{"compound": "amorphous SiO2 with 4.1 OH per nm²", "system": "reaction O-H* + RuO4 → O-RuO3(OH)* at a full inhibitor layer of butyl(dimethylamino)dimethylsilane (bound by SiMe2(nBu)(NMe2) + H* → SiC6H15* + C2H7N; 2.1 per nm²), 1.45 nm² cell, gas at 10 Pa", "method": "transition-state theory on r2SCAN+rVV10", "remark": "not checked against measurements; one patch of a glass that a learned potential made; the slab has a lower form; with estimated vibrations", "log10 of the prefactor of the reaction from the adsorbed state in s⁻¹ (250 °C)": 11.2, "log10 of the rate constant of the reaction from the adsorbed state in s⁻¹ (250 °C)": -2.7}
{"compound": "bare W(110)", "system": "reaction [O]* + Hf(NMe2)4 → NMe2* + [O]Hf(NMe2)3 (Hf(NMe2)4 = tetrakis(dimethylamido)hafnium) at a full inhibitor layer of butanoic acid (bound by nPrCOOH → C4H7O* + O* + ½ H2; 4.0 per nm²), 1.48 nm² cell, gas at 10 Pa", "method": "transition-state theory on r2SCAN+rVV10", "remark": "not checked against measurements; an upper limit; from a constrained structure, not a true saddle; the true top may be higher; with estimated vibrations", "log10 of the prefactor of the reaction from the adsorbed state in s⁻¹ (250 °C)": 8.5, "log10 of the rate constant of the reaction from the adsorbed state in s⁻¹ (250 °C)": -9.3}
{"compound": "TiN (100), bare", "system": "reaction [C2H2N3]* + MoCl5 → Cl* + [C2H2N3]MoCl4* at a full inhibitor layer of 1,2,4-triazole (bound by triazole → C2H2N3* + ½ H2; 5.6 per nm²), A = 1.78 nm², P = 10 Pa", "method": "transition-state theory on r2SCAN+rVV10", "remark": "not checked against measurements; from a constrained structure, not a true saddle; with estimated vibrations", "log10 of the prefactor of the reaction from the adsorbed state in s⁻¹ (400 °C)": 13.2, "log10 of the rate constant of the reaction from the adsorbed state in s⁻¹ (400 °C)": -22.0}
{"compound": "a-Al2O3 (7.2 OH/nm²)", "system": "reaction O-H* + Ru(chd)(CO)3 → O-Ru(CO)3(chd·H)* (Ru(chd)(CO)3 = tricarbonyl(1,3-cyclohexadiene)ruthenium), A = 1.11 nm², P = 10 Pa", "method": "transition-state theory on r2SCAN+rVV10", "remark": "this method missed its lab check on sticking probabilities; a lower path may exist; one patch of a glass that a learned potential made; the slab has a lower form; with estimated vibrations", "log10 of the prefactor of the reaction from the adsorbed state in s⁻¹ (250 °C)": 13.4, "log10 of the rate constant of the reaction from the adsorbed state in s⁻¹ (250 °C)": -5.2}
{"compound": "clean ruthenium (0001) surface", "system": "reaction [C2H3O2]* + Ta(NMe2)5 → NMe2* + [C2H3O2]Ta(NMe2)4* (Ta(NMe2)5 = pentakis(dimethylamido)tantalum) at a full inhibitor layer of acetic acid (bound by AcOH → C2H3O2* + ½ H2; 7.6 per nm²), A = 1.57 nm², P = 10 Pa", "method": "transition-state theory on r2SCAN+rVV10", "remark": "not checked against measurements; a surface atom is drawn up, over an unknown barrier; from a constrained structure, not a true saddle; with estimated vibrations", "log10 of the prefactor of the reaction from the adsorbed state in s⁻¹ (250 °C)": 9.6, "log10 of the rate constant of the reaction from the adsorbed state in s⁻¹ (250 °C)": -57.8}